Simulation summary

[hybrid DFT (HSE06)] MgO in Fm-3m, vacancy of Mg next to a vacancy of O, charge -1, spin 1/2, about C4v symmetry, nucleus: O with 6 Mg at 2.09 to 2.11 Å, 4.67 Å from the atom with the most spin, mean of 4 alike: ¹⁷O isotropic hyperfine coupling constant = -1.51 MHz, anisotropic ¹⁷O hyperfine coupling constant b (A∥ = a + 2b) = -0.16 MHz, eQV_zz/h at the ¹⁷O nucleus = -0.04 MHz, Voronoi atomic spin population ρ = 0.001 electrons
[r2SCAN on HSE06 geometries] alpha-Al2O3 in R-3c, interstitial N, charge +1, spin 1, about C1 symmetry, nucleus: O with 4 Al at 1.84 to 2.01 Å, 2.57 Å from the atom with the most spin (remark: a lower, rearranged state exists; the ground state is unsure; in a test radical the isotropic part was over 25% off the all-electron value): ¹⁷O isotropic hyperfine coupling constant = -7.61 MHz, anisotropic ¹⁷O hyperfine coupling constant b (A∥ = a + 2b) = -3.69 MHz
[hybrid DFT (HSE06)] InGaZnO4 in P2/m, silicon–nitrogen defect pair (Si_{Ga}–N_{O}), Ga and Zn ordered in rows, charge +1, spin 1/2, on the O site with 2 Ga and 2 Zn at a mean 2.03 Å, about C1 symmetry, nucleus: O with 1 Ga at 1.85 Å and 2 Zn at 1.95 to 1.96 Å, 2.67 Å from the atom with the most spin: ¹⁷O isotropic hyperfine coupling constant = -30.6 MHz, anisotropic ¹⁷O hyperfine coupling constant b (A∥ = a + 2b) = -10.8 MHz, eQV_zz/h at the ¹⁷O nucleus = 3.40 MHz, electric field gradient asymmetry parameter = 0.87, Voronoi atomic spin population ρ = 0.062 electrons, s-projected spin magnetization within the atom's PAW sphere = 0.004 electrons
[r2SCAN on HSE06 geometries] monoclinic HfO2 in P2_1/c, chromium incorporated on the hafnium sublattice (Cr_{Hf}), charge -2, spin 2, about C1 symmetry, nucleus: O with 2 Hf at 1.95 to 1.96 Å, 2.61 Å from the atom with the most spin (remark: in a test radical the isotropic part was over 25% off the all-electron value): ¹⁷O isotropic hyperfine coupling constant = -5.84 MHz, anisotropic ¹⁷O hyperfine coupling constant b (A∥ = a + 2b) = -1.03 MHz